{"compound": "rhombohedral In2CoGeO6", "space_group": "R3, No. 146", "method": "CHGNet 0.3.0 (machine-learned potential)", "V/N [Å3/atom]": 11.5}
{"compound": "monoclinic ordered NiZr0.5Ti0.5", "space_group": "C2/m, No. 12", "system": "external pressure of 7.5 GPa", "method": "r²SCAN", "V/N [Å3/atom]": 14.4}
{"compound": "tetragonal CuAgSO4", "space_group": "I-4, No. 82", "method": "GGA-PBEsol", "V/N [Å3/atom]": 13.1}
{"compound": "ZrPtS3Se", "space_group": "Pm", "method": "rev-vdW-DF2", "V/N [Å3/atom]": 21.2}
{"compound": "trigonal Mg3S2Te", "space_group": "P-3m1, No. 164", "system": "uniaxially strained by -1% along [11-20]", "method": "r²SCAN", "V/N [Å3/atom]": 20.2}
{"compound": "tetragonal Ni2HfSi2", "space_group": "I4/mmm, No. 139", "system": "uniaxially strained by -1.5% along [100]", "method": "GGA-PBEsol", "V/N [Å3/atom]": 13.2}
{"compound": "orthorhombic Cd2Mg2Cs4Sb3As", "space_group": "Fmm2, No. 42", "system": "external pressure of 0.5 GPa", "method": "GGA-PBEsol", "V/N [Å3/atom]": 33.3}
{"compound": "tetragonal InRh2Pu2", "space_group": "P4/mbm, No. 127", "system": "uniaxially strained by +0.8% along [100]", "method": "PET-OMat-S (machine-learned potential)", "V/N [Å3/atom]": 21.1}
{"compound": "cubic NaCs2NF6", "space_group": "Fm-3m, No. 225", "method": "CHGNet 0.3.0 (machine-learned potential)", "V/N [Å3/atom]": 15.6}
{"compound": "cubic OsTiSr2O6", "space_group": "Fm-3m, No. 225", "method": "LAK", "V/N [Å3/atom]": 12.5}
{"compound": "trigonal RuNaS2", "space_group": "P-3m1, No. 164", "method": "r²SCAN", "V/N [Å3/atom]": 17.7}
{"compound": "orthorhombic GeSi6C", "space_group": "Amm2, No. 38", "method": "LDA", "V/N [Å3/atom]": 17.3}
{"compound": "tetragonal SnBa4H10", "space_group": "I4/m, No. 87", "method": "HSE06", "V/N [Å3/atom]": 19.4}
{"compound": "monoclinic Ti2TaHfO8", "space_group": "C2/m, No. 12", "method": "r²SCAN", "V/N [Å3/atom]": 11.4}
{"compound": "Ca4Bi2O", "space_group": "I4/mmm", "system": "+1% uniaxial strain along [100]", "method": "GGA-PBEsol", "V/N [Å3/atom]": 26.0}
{"compound": "orthorhombic Al6Co5Ir", "space_group": "Cmmm, No. 65", "method": "r²SCAN", "V/N [Å3/atom]": 11.7}
{"compound": "tetragonal Pd2Zr2La", "space_group": "I4/mmm, No. 139", "method": "PET-OMat-S (machine-learned potential)", "V/N [Å3/atom]": 23.8}
{"compound": "ZnTiO3", "space_group": "R32", "method": "r²SCAN", "V/N [Å3/atom]": 10.4}
{"compound": "tetragonal WSi", "space_group": "P4/nmm, No. 129", "method": "MACE-MPA-0 (machine-learned potential)", "V/N [Å3/atom]": 14.2}
{"compound": "rhombohedral SnMnTl4F12", "space_group": "R-3m, No. 166", "system": "+1% isotropic strain within the (0001) plane", "method": "GGA-PBEsol", "V/N [Å3/atom]": 17.3}
{"compound": "trigonal ZnCd2S2Te", "space_group": "P3m1, No. 156", "system": "uniaxially strained by -1.5% along [1-100]", "method": "PET-OMat-S (machine-learned potential)", "V/N [Å3/atom]": 27.1}
{"compound": "monoclinic Ti4HfN", "space_group": "C2/c, No. 15", "system": "+1.2% isotropic strain within the (010) plane", "method": "GGA-PBEsol", "V/N [Å3/atom]": 15.6}
{"compound": "monoclinic Mo8W2Nb", "space_group": "C2/m, No. 12", "system": "-1.2% isotropic strain within the (001) plane", "method": "GGA-PBEsol", "V/N [Å3/atom]": 15.3}
{"compound": "hexagonal PdRhAs", "space_group": "P-62m, No. 189", "system": "uniaxially strained by -2% along [0001]", "method": "r²SCAN", "V/N [Å3/atom]": 14.8}